DFT results

1. CdZnO2 in R3m, +2% biaxial strain in the (0001) plane: GGA-PBEsol (remark: without LO-TO splitting) maximum zone-center phonon frequency (no LO-TO splitting) 543 1/cm
2. Co7Fe in Pmm2, orthorhombic: EAM (force field) (remark: without LO-TO splitting) maximum zone-center phonon frequency (no LO-TO splitting) 317 1/cm
3. ZrSi5N8 in Pm, monoclinic: PET-OMAD-S (machine-learned potential) (remark: without LO-TO splitting) maximum zone-center phonon frequency (no LO-TO splitting) 1081 1/cm
4. ScInO3 in P63/mmc: GGA-PBE (remark: without LO-TO splitting) maximum zone-center phonon frequency (no LO-TO splitting) 612 1/cm